{"formula": "CH3OH* → CH2OH* + H* on EtCp-precovered Ir(211) (1.6 EtCp/nm²)", "case": "1.82 nm² cell", "xc": "RPBE//rev-vdW-DF2", "remark": "not checked against measurements", "ΔrE for separately adsorbed species [eV]": -0.60}
{"formula": "the reaction Si3H8* → SiH3SiHSiH3* + H* on Ru/Si-terminated CsCl-type RuSi(110) precovered with 12.3 O per nm²", "case": "0.97 nm² cell", "xc": "RPBE//rev-vdW-DF2", "remark": "not checked against measurements; the surface itself rearranges; the layer rearranges into a lower form than its reference; an adsorbed state may be short-lived; it may split as it lands; the layer has a lower arrangement that the search missed; the search may have missed a lower arrangement of the layer; may include a further rebuilding of the surface", "ΔrE for separately adsorbed species [eV]": 0.02}
{"formula": "H transfer from adsorbed CH3CH(CH3)NCCH2 to the Ni/Si-terminated NiSi(010) surface (unit cell with b < a < c) to give CH3C(CH3)NCCH2* and H*", "xc": "optB88-vdW//rev-vdW-DF2", "remark": "not checked against measurements", "ΔrE for separately adsorbed species [eV]": 0.15}
{"formula": "dissociation of adsorbed SiHN(CH3)2 into adsorbed SiN(CH3)2 and H on Mo/Si-terminated tetragonal MoSi2(110)", "xc": "rev-vdW-DF2", "remark": "not checked against measurements", "ΔrE for separately adsorbed species [eV]": 0.06}
{"formula": "the reaction Rh(cod)* → Rh(cyclo[CCH2CH2CHCHCH2CH2CH])* + H* on Rh(100)", "case": "cod: 1,5-cyclooctadiene", "xc": "RPBE//rev-vdW-DF2", "remark": "this method puts whole depositions too far uphill", "ΔrE for separately adsorbed species [eV]": 0.41}
{"formula": "the reaction SiClN(CH3)2* → SiN(CH3)2* + Cl* on Co/Si-terminated CoSi2(110)", "xc": "rev-vdW-DF2", "remark": "not checked against measurements", "ΔrE for separately adsorbed species [eV]": -0.28}
{"formula": "reaction Ru(dmbd)(CO)3* → Ru(CH3C(CH)C(CH2)CH3)(CO)3* + H* on Al/Ru-terminated RuAl(110)", "case": "dmbd: 2,3-dimethylbutadiene", "xc": "r2SCAN+rVV10//rev-vdW-DF2", "remark": "this method puts whole depositions too far uphill; the slab's lower magnetic state isn't used", "ΔrE for separately adsorbed species [eV]": -1.13}
{"formula": "fluorinated ZnO(10-10) in the wurtzite structure, 11.9×10¹⁴ F/cm²", "case": "ligand transfer F* + B(NMe2)3 → NMe2* + BF(NMe2)2, which hands NMe2 to a top Zn atom (originally bonded to 4 F and 1 O), 1.34 nm² cell", "xc": "r2SCAN+rVV10", "remark": "not checked against measurements; other bonds change too; the surface is metastable, as it has a lower form", "reaction energy with products still adsorbed, relative to the separated reactants [eV]": -1.13}